{"compound": "rhombohedral B4C", "space_group": "R-3m", "system": "geometry optimized with r2SCAN", "method": "G₀W₀@r2SCAN", "calculated least direct gap [eV]": 2.68, "experimental value": "band gap = 2.0 eV (icosahedral)"}